Relaxed structures from a DFT study of Sn on Ga's site at the Ga core of the 90° Shockley partial in GaAs (F-43m)

They can include metastable forms and reference structures, such as a clean host or a free molecule. Learned potentials proposed many of the starting structures, and made any amorphous part.

The defect in the dipole's cell (As288Ga287Sn, net moment 1 μB), relaxed in r2SCAN:
576
Lattice="19.6274 -19.6999 0.0151 21.968 19.6999 -0.0305 0 0 16.0337" pbc="T T T"
Ga 22.715 -15.993 0.01
As 22.619 -13.537 0.008
Ga 17.996 -12.714 0.011
As 10.975 -10.262 0.019
As 17.966 -10.254 0.009
As 24.875 -10.231 0.003
Ga 20.285 -9.437 0.008
As 20.319 -6.98 0.01
As 27.2 -6.983 0.003
Ga 15.699 -6.157 0.003
Ga 22.635 -6.154 0.007
Ga 29.502 -6.186 0.018
Ga 8.591 -6.124 0.015
As 8.495 -3.664 0.017
As 15.829 -3.696 0
As 22.752 -3.698 0.011
As 29.551 -3.737 0.01
Ga 3.807 -2.866 0.012
Ga 18.193 -2.88 0.004
Ga 25.068 -2.86 0.001
As 18.541 -0.433 0.006
Ga 1.104 0.416 0.019
Ga 20.863 0.422 -0.007
As 28.154 2.839 -0.008
As 35.441 2.822 -0.004
As 21.146 2.87 0.001
Ga 23.482 3.705 0.001
Ga 37.749 3.708 -0.017
Ga 16.686 3.762 0.002
As 30.594 6.084 0.022
As 16.714 6.193 0.004
As 23.584 6.161 0.001
Ga 32.928 6.944 -0.007
Ga 19.012 6.996 -0.001
Ga 25.915 6.976 0.005
As 12.129 9.419 -0.014
As 19.025 9.439 -0.001
As 25.946 9.437 -0.002
Ga 14.428 10.209 0.022
Ga 21.323 10.265 -0.008
Ga 28.273 10.256 0.007
As 21.281 12.719 -0.015
As 28.244 12.722 -0.009
Ga 16.687 13.464 -0.015
Ga 23.583 13.543 -0.016
As 23.473 15.998 -0.027
Ga 18.851 16.796 -0.025
As 3.446 -0.415 0.079
Ga 7.87 0.399 0.056
Ga 30.562 3.587 0.069
As 14.403 12.644 0.058
Ga 31.86 -3.013 0.186
Sn 13.809 0.578 0.224
As 32.405 -0.622 0.659
Ga 11.398 0.614 1.447
As 34.701 -0.614 1.722
Ga 12.171 -6.069 1.946
As 12.229 -3.58 1.861
As 28.74 -0.461 1.947
As 10.951 2.98 1.905
Ga 8.694 7.021 1.949
As 16.98 -16.818 2.006
Ga 19.282 -15.985 2.013
As 19.167 -13.534 2.011
As 26.039 -13.501 1.991
Ga 14.464 -12.752 2.013
Ga 21.471 -12.713 2.011
As 14.461 -10.268 2.009
As 21.437 -10.259 2.009
As 28.302 -10.251 1.991
Ga 30.611 -9.499 2.002
Ga 9.812 -9.399 2.027
Ga 16.796 -9.443 2.015
Ga 23.738 -9.429 2.01
As 30.602 -7.076 2.006
As 16.836 -6.973 2.022
As 23.767 -6.979 2.009
As 9.822 -6.904 2.016
Ga 19.173 -6.16 2.016
Ga 26.072 -6.166 2.004
As 5.021 -3.671 2.024
As 19.298 -3.699 2.025
As 26.162 -3.713 2.003
Ga 35.1 -3.028 1.991
Ga 14.675 -2.862 1.994
Ga 21.636 -2.862 2.013
Ga 28.468 -2.918 2.011
As 21.929 -0.412 2.017
Ga 17.535 0.424 2.036
Ga 24.268 0.429 1.978
Ga 39.286 0.431 1.97
As 4.232 2.874 2
As 17.725 2.875 2.015
As 24.627 2.874 2.005
Ga 34.143 3.564 1.997
Ga 20.036 3.702 2.011
Ga 27.004 3.675 2.007
Ga 6.482 3.76 1.964
Ga 13.207 3.843 1.998
As 27.082 6.144 2.009
As 34.094 6.067 1.99
As 20.131 6.156 2.005
As 13.263 6.255 2.006
Ga 29.434 6.934 2.032
Ga 15.576 6.986 2.012
Ga 22.442 6.988 2.005
As 15.581 9.419 2.021
As 22.473 9.445 2
As 29.46 9.425 2.01
Ga 17.872 10.24 2.005
Ga 24.788 10.272 2.001
As 17.833 12.685 1.999
As 24.76 12.732 1.993
Ga 20.117 13.521 1.991
Ga 27.077 13.567 1.998
As 20.009 15.973 1.977
Ga 22.286 16.815 1.977
As 21.968 19.272 1.985
Ga 32.888 -6.298 2.103
Ga 7.337 -2.793 2.063
As 15.254 -0.45 2.136
Ga 4.638 0.426 2.069
As 31.697 2.76 2.12
As 32.85 -3.869 2.21
As 7.023 -0.339 2.21
Ga 31.003 0.382 2.397
As 11.755 -0.383 3.687
Ga 35.698 0.409 3.849
Ga 11.167 -2.784 3.923
As 38.084 -0.431 3.903
Ga 27.644 0.397 3.924
As 9.839 6.248 3.947
As 20.436 -16.824 4.016
Ga 22.725 -15.992 4.022
As 15.672 -13.546 4.012
As 22.614 -13.542 4.016
Ga 17.995 -12.722 4.014
Ga 24.903 -12.717 4.011
As 10.977 -10.268 4.024
As 17.969 -10.263 4.014
As 24.862 -10.272 4.011
Ga 27.156 -9.471 4.001
Ga 13.299 -9.398 4.005
Ga 20.287 -9.443 4.013
As 20.326 -6.985 4.014
As 27.155 -7.04 4.009
As 13.318 -6.907 3.987
Ga 29.465 -6.327 4.011
Ga 22.64 -6.153 4.012
Ga 15.677 -6.128 4.027
Ga 8.667 -6.011 4.028
As 29.452 -3.915 3.999
As 36.236 -3.768 4.012
As 15.777 -3.66 4.046
As 22.758 -3.699 4.012
As 8.686 -3.501 4.032
Ga 3.783 -2.878 4.018
Ga 18.16 -2.857 4.027
Ga 25.075 -2.872 4.006
As 3.442 -0.423 4.021
As 25.337 -0.42 3.994
Ga 1.127 0.422 3.996
Ga 20.854 0.423 4.05
As 28.143 2.826 4.032
As 14.287 2.876 3.966
As 21.153 2.872 4.016
As 35.413 2.852 3.982
As 7.563 3.001 3.994
Ga 16.587 3.689 4.013
Ga 23.488 3.708 4.009
Ga 37.748 3.695 3.971
Ga 9.836 3.823 3.955
As 16.682 6.139 4.013
As 23.594 6.169 4.008
Ga 32.935 6.936 4.003
Ga 12.13 7.031 4.012
Ga 18.985 6.962 4.009
Ga 25.926 6.992 4.008
As 19.012 9.412 4.004
As 12.126 9.453 4.011
As 25.967 9.461 4.003
Ga 14.438 10.196 4.032
Ga 21.31 10.249 4.004
Ga 28.3 10.297 4.006
As 21.273 12.704 3.996
As 28.302 12.782 3.997
Ga 16.688 13.483 4.008
Ga 23.573 13.531 3.994
As 23.457 15.985 3.983
Ga 18.851 16.817 3.969
As 18.509 -0.41 4.094
Ga 14.051 0.411 4.074
Ga 30.566 3.6 4.119
As 30.592 6.091 4.065
As 14.423 12.622 4.064
Ga 31.666 -3.046 4.215
Ga 8.06 0.613 4.296
As 31.148 -0.642 4.726
Ga 10.289 0.609 5.355
As 28.865 -0.616 5.781
As 34.794 -0.48 5.896
Ga 39.248 0.417 5.921
As 10.936 2.929 5.916
As 16.956 -16.826 6.01
Ga 19.267 -15.998 6.018
As 19.158 -13.543 6.021
As 26.038 -13.499 6.029
Ga 14.504 -12.708 6.016
Ga 21.464 -12.722 6.022
As 21.429 -10.267 6.02
As 28.304 -10.251 6.006
As 14.482 -10.239 6.006
Ga 30.606 -9.474 6.033
Ga 9.814 -9.399 6.028
Ga 16.814 -9.432 6.017
Ga 23.73 -9.44 6.014
As 16.854 -6.972 6.015
As 23.756 -6.991 6.018
As 30.601 -7.048 6.039
As 9.823 -6.906 6.029
Ga 19.188 -6.156 6.017
Ga 26.062 -6.195 6.017
Ga 12.168 -6.062 6.011
As 26.13 -3.75 6.019
As 4.997 -3.701 6.014
As 19.318 -3.699 6.016
As 12.221 -3.572 6.013
Ga 28.432 -3.02 5.991
Ga 21.657 -2.864 6.02
Ga 35.079 -2.944 5.998
Ga 7.299 -2.812 6.02
As 21.987 -0.417 6.032
Ga 24.311 0.436 6.02
As 4.227 2.879 6.015
As 17.696 2.864 6.02
As 24.621 2.883 6.019
Ga 13.224 3.725 5.981
Ga 20.016 3.691 6.015
Ga 26.982 3.695 6.012
Ga 34.23 3.681 6.026
Ga 6.487 3.762 6.025
As 20.123 6.148 6.014
As 34.152 6.147 6.005
As 13.254 6.17 5.994
As 27.076 6.158 6.017
Ga 8.7 7.014 5.971
Ga 15.555 6.959 6.017
Ga 22.436 6.978 6.011
Ga 29.42 6.97 6.042
As 15.576 9.396 6.03
As 22.469 9.435 6.008
As 29.454 9.448 6.018
Ga 17.869 10.221 6.008
Ga 24.784 10.258 6.007
As 17.84 12.666 6
As 24.75 12.716 5.998
Ga 20.117 13.528 5.996
Ga 27.065 13.544 5.996
As 20.009 15.985 5.978
Ga 22.288 16.826 5.984
As 21.975 19.285 5.963
Ga 32.899 -6.292 6.077
As 32.869 -3.862 6.141
Ga 14.631 -2.79 6.063
As 6.745 -0.401 6.099
Ga 4.465 0.417 6.057
Ga 17.317 0.421 6.085
As 31.906 2.816 6.131
As 14.922 -0.337 6.212
Ga 32.557 0.427 6.4
As 10.188 -0.389 7.651
Ga 10.806 -2.779 7.918
Ga 27.915 0.41 7.945
Ga 35.926 0.382 7.871
Ga 9.862 3.781 7.934
As 20.426 -16.825 8.026
Ga 22.715 -15.994 8.028
As 15.677 -13.535 8.024
As 22.619 -13.537 8.026
Ga 17.997 -12.714 8.027
Ga 24.899 -12.673 8.021
As 10.979 -10.254 8.036
As 17.969 -10.254 8.025
As 24.876 -10.231 8.02
Ga 13.311 -9.421 8.014
Ga 20.288 -9.435 8.025
Ga 27.178 -9.427 8.01
As 20.326 -6.976 8.026
As 27.201 -6.982 8.023
As 13.352 -6.946 7.993
Ga 29.506 -6.191 8.039
Ga 8.591 -6.12 8.034
Ga 15.701 -6.146 8.019
Ga 22.645 -6.15 8.026
As 36.235 -3.797 7.983
As 8.497 -3.662 8.036
As 15.83 -3.688 8.014
As 22.772 -3.691 8.027
As 29.561 -3.738 8.035
Ga 3.807 -2.865 8.03
Ga 18.192 -2.87 8.023
Ga 25.097 -2.861 8.026
As 18.537 -0.426 8.022
As 25.515 -0.42 7.958
As 38.227 -0.438 7.957
Ga 1.104 0.416 8.036
Ga 20.863 0.421 8.016
As 35.441 2.821 8.01
As 7.623 2.882 8.003
As 21.145 2.87 8.02
As 28.189 2.855 7.991
As 14.357 3.002 8.01
Ga 23.481 3.706 8.022
Ga 37.749 3.706 7.998
Ga 16.64 3.756 8.021
As 30.601 6.105 8.037
As 9.835 6.212 7.966
As 16.71 6.188 8.024
As 23.584 6.162 8.019
Ga 12.132 6.99 7.996
Ga 19.005 6.994 8.017
Ga 25.916 6.973 8.024
Ga 32.937 6.954 8.011
As 12.129 9.419 8.007
As 19.023 9.439 8.017
As 25.947 9.435 8.016
Ga 14.431 10.198 8.032
Ga 21.32 10.266 8.01
Ga 28.272 10.257 8.025
As 21.28 12.72 8.003
As 28.244 12.723 8.009
Ga 16.688 13.463 7.996
Ga 23.582 13.544 8.002
As 23.472 15.999 7.991
Ga 18.852 16.798 7.984
As 3.446 -0.415 8.096
Ga 7.898 0.402 8.081
Ga 30.591 3.619 8.086
As 14.409 12.629 8.063
Ga 31.877 -3.024 8.199
Ga 13.874 0.622 8.289
As 32.444 -0.633 8.656
Ga 11.632 0.617 9.325
As 34.719 -0.625 9.741
As 12.235 -3.57 9.871
As 10.964 2.937 9.917
As 16.977 -16.818 10.023
Ga 19.279 -15.986 10.031
As 19.167 -13.533 10.029
As 26.041 -13.501 10.009
Ga 14.468 -12.747 10.03
Ga 21.471 -12.712 10.028
As 14.465 -10.264 10.025
As 21.439 -10.257 10.027
As 28.301 -10.25 10.01
Ga 30.607 -9.49 10.02
Ga 9.815 -9.394 10.045
Ga 16.8 -9.44 10.031
Ga 23.741 -9.425 10.028
As 30.599 -7.066 10.033
As 16.843 -6.971 10.034
As 23.774 -6.974 10.028
As 9.825 -6.9 10.032
Ga 19.18 -6.155 10.032
Ga 26.08 -6.157 10.027
Ga 12.173 -6.055 9.961
As 5.021 -3.67 10.042
As 19.312 -3.695 10.036
As 26.186 -3.703 10.031
Ga 35.116 -3.04 10.002
Ga 21.653 -2.858 10.028
Ga 14.676 -2.816 9.993
As 28.823 -0.454 10.013
As 21.991 -0.411 10.01
Ga 17.502 0.415 10.045
Ga 24.356 0.422 9.981
Ga 39.272 0.429 9.981
As 4.233 2.874 10.017
As 17.719 2.87 10.021
As 24.646 2.872 10.014
Ga 34.148 3.572 10.014
Ga 20.026 3.701 10.025
Ga 27.023 3.661 10.032
Ga 6.484 3.759 9.979
Ga 13.205 3.83 9.981
As 27.091 6.135 10.021
As 34.102 6.074 10.006
As 13.268 6.245 10.019
As 20.13 6.155 10.021
Ga 8.696 7.021 9.965
Ga 15.573 6.99 10.026
Ga 22.44 6.987 10.023
As 15.58 9.422 10.039
As 22.472 9.445 10.017
As 29.462 9.428 10.028
Ga 17.87 10.243 10.021
Ga 24.787 10.271 10.018
As 17.831 12.688 10.016
As 24.759 12.732 10.01
Ga 20.115 13.524 10.007
Ga 27.077 13.568 10.016
As 20.004 15.976 9.992
Ga 22.282 16.816 9.993
As 21.958 19.272 9.998
Ga 32.897 -6.323 10.105
Ga 28.499 -2.908 10.052
Ga 7.339 -2.792 10.081
As 15.213 -0.406 10.059
Ga 4.641 0.426 10.084
As 31.714 2.783 10.127
Ga 29.439 6.938 10.054
As 32.88 -3.908 10.199
As 7.027 -0.338 10.225
Ga 31.117 0.391 10.408
As 11.742 -0.358 11.657
Ga 11.18 -2.753 11.928
As 38.082 -0.431 11.923
Ga 35.694 0.405 11.878
Ga 9.848 3.812 11.941
As 20.435 -16.823 12.033
Ga 22.724 -15.99 12.037
As 15.672 -13.547 12.029
As 22.616 -13.54 12.032
Ga 17.994 -12.722 12.031
Ga 24.905 -12.712 12.026
As 10.979 -10.267 12.041
As 17.97 -10.262 12.031
As 24.866 -10.266 12.029
Ga 27.16 -9.458 12.019
Ga 13.3 -9.395 12.021
Ga 20.288 -9.441 12.031
As 20.329 -6.983 12.031
As 27.164 -7.025 12.031
As 13.32 -6.903 12
Ga 29.467 -6.279 12.036
Ga 15.68 -6.127 12.033
Ga 22.644 -6.149 12.031
Ga 8.669 -6.007 12.042
As 29.49 -3.865 12.048
As 36.236 -3.769 12.035
As 15.782 -3.66 12.034
As 22.77 -3.695 12.029
As 8.695 -3.496 12.047
Ga 3.78 -2.878 12.033
Ga 18.166 -2.859 12.036
Ga 25.09 -2.865 12.035
As 3.437 -0.423 12.033
As 25.386 -0.418 12.017
Ga 1.12 0.422 12.009
Ga 14.039 0.408 12.016
Ga 20.886 0.42 12.038
Ga 27.72 0.369 12.041
As 35.407 2.85 12.002
As 14.286 2.876 11.967
As 21.162 2.872 12.022
As 7.568 3.002 12.009
Ga 16.584 3.691 12.012
Ga 23.499 3.701 12.022
Ga 37.743 3.692 11.99
As 16.682 6.142 12.027
As 9.841 6.241 11.961
As 23.599 6.164 12.02
Ga 32.936 6.937 12.021
Ga 12.127 7.036 12.012
Ga 18.985 6.964 12.023
Ga 25.931 6.986 12.021
As 19.011 9.415 12.021
As 12.125 9.457 12.025
As 25.97 9.457 12.017
Ga 21.309 10.251 12.02
Ga 28.301 10.297 12.024
As 21.27 12.706 12.012
As 28.304 12.783 12.014
Ga 16.685 13.483 12.026
Ga 23.57 13.532 12.01
As 23.453 15.986 12
Ga 18.849 16.817 11.988
As 18.539 -0.415 12.075
As 28.155 2.82 12.057
Ga 30.569 3.595 12.137
As 30.597 6.088 12.082
Ga 14.438 10.2 12.051
As 14.42 12.624 12.086
Ga 31.742 -3.031 12.187
Ga 8.055 0.614 12.312
As 31.335 -0.664 12.597
Ga 10.298 0.617 13.347
As 28.923 -0.53 13.947
As 34.833 -0.479 13.949
Ga 39.247 0.416 13.942
As 10.935 2.934 13.927
As 16.954 -16.827 14.029
Ga 19.265 -15.998 14.035
As 19.158 -13.542 14.038
As 26.039 -13.497 14.044
Ga 14.5 -12.711 14.033
Ga 21.464 -12.721 14.038
As 21.431 -10.265 14.037
As 14.48 -10.241 14.022
As 28.306 -10.25 14.021
Ga 30.606 -9.466 14.046
Ga 9.814 -9.401 14.044
Ga 16.811 -9.432 14.033
Ga 23.732 -9.434 14.03
As 16.851 -6.971 14.027
As 23.76 -6.985 14.037
As 9.823 -6.907 14.044
Ga 19.185 -6.159 14.033
Ga 26.065 -6.175 14.035
Ga 12.168 -6.065 14.025
As 4.995 -3.703 14.029
As 19.315 -3.702 14.029
As 26.152 -3.732 14.044
As 12.216 -3.571 14.022
Ga 21.654 -2.866 14.032
Ga 28.439 -2.907 14.02
Ga 35.083 -2.943 14.027
Ga 7.299 -2.817 14.028
As 21.98 -0.419 14.037
Ga 24.302 0.43 14.027
As 4.227 2.88 14.03
As 17.707 2.874 14.021
As 24.625 2.878 14.034
Ga 20.031 3.693 14.023
Ga 26.988 3.695 14.034
Ga 34.216 3.673 14.046
Ga 6.487 3.764 14.035
Ga 13.211 3.752 13.951
As 34.148 6.14 14.023
As 13.252 6.189 14.001
As 20.127 6.15 14.026
As 27.076 6.159 14.034
Ga 8.7 7.015 13.979
Ga 15.559 6.966 14.03
Ga 22.442 6.977 14.024
As 22.47 9.434 14.022
As 29.455 9.444 14.036
Ga 17.87 10.224 14.025
Ga 24.785 10.256 14.02
As 17.838 12.668 14.019
As 24.75 12.715 14.013
Ga 20.115 13.529 14.014
Ga 27.064 13.543 14.011
As 20.005 15.986 13.999
Ga 22.285 16.826 14.002
As 21.975 19.285 13.981
As 30.601 -7.04 14.054
Ga 32.899 -6.279 14.101
Ga 14.635 -2.845 14.062
As 6.736 -0.406 14.106
As 15.014 -0.392 14.101
Ga 4.457 0.417 14.07
Ga 17.396 0.432 14.076
As 31.897 2.794 14.15
Ga 29.422 6.963 14.059
As 15.575 9.404 14.052
As 32.87 -3.853 14.163
Ga 32.576 0.404 14.376
As 10.164 -0.398 15.664
Ga 10.807 -2.791 15.94
Ga 27.771 0.393 15.918
Ga 35.949 0.39 15.909
Ga 9.85 3.788 15.933
As 20.427 -16.826 16.042
As 15.676 -13.534 16.041
Ga 24.899 -12.673 16.035
Ga 13.307 -9.428 16.03
Ga 27.178 -9.427 16.025
As 13.348 -6.951 16.008
As 36.232 -3.797 16.013
As 25.402 -0.419 16.021
As 38.241 -0.439 15.988
As 7.617 2.881 16.017
As 14.361 3.108 16.015
As 9.832 6.217 15.98
Ga 12.13 6.992 16.008
